Formula & Symmetry & Theory & ΔHf [eV atom⁻¹] \\
\hline
tetragonal F₆Mn₂Zn & P4₂/mnm, #136 & r²SCAN & -2.79 \\